DFT results

tetragonal Cu<sub>2</sub>Ag<sub>3</sub>Co [P4mm] by LDA (remark: doubtful: it includes the strain energy of another functional's geometry) → formation enthalpy 0.2 eV per atom
tetragonal AlAg<sub>2</sub>Li [P4/mmm] by MACE-MPA-0 (machine-learned potential) → formation enthalpy -0.2 eV per atom
Cd5Zn5S2Te8 [Cm] by PBEsol → formation enthalpy -0.4 eV per atom
BaCdAsF [P4/nmm] by r2SCAN (remark: doubtful: it includes the strain energy of another functional's geometry) → formation enthalpy -2.1 eV per atom
orthorhombic AlInN<sub>2</sub> [Pna2<sub>1</sub>] by PBEsol+D3(BJ) (remark: doubtful: it includes the strain energy of another functional's geometry) → formation enthalpy -0.9 eV per atom
hexagonal Mg<sub>2</sub>SbTe<sub>2</sub> [P6<sub>3</sub>/mmc] by PET-OMAD-S (machine-learned potential) (remark: doubtful: it includes the strain energy of another functional's geometry) → formation enthalpy -0.3 eV per atom
cubic CuAgPt<sub>2</sub> [Fm-3m] by PBEsol → formation enthalpy 0.1 eV per atom
monoclinic AgLiCSe<sub>3</sub> [Cc] by PBEsol → formation enthalpy 0.0 eV per atom
Sc2BN3 [P-3m1] by MACE-MPA-0 (machine-learned potential) → formation enthalpy -0.8 eV per atom
tetragonal PbSnLi<sub>2</sub>I<sub>6</sub> [P4/mmm] by PET-MAD-S 1.6 (machine-learned potential) → formation enthalpy -0.7 eV per atom
orthorhombic Cd<sub>3</sub>CS [Pmmm] by MACE-MPA-0 (machine-learned potential) (remark: doubtful: it relaxed to a cell whose proportions differ from the given one's by over 8%) → formation enthalpy 0.5 eV per atom
La2ScLuO6 [Pm] by PBE → formation enthalpy -3.5 eV per atom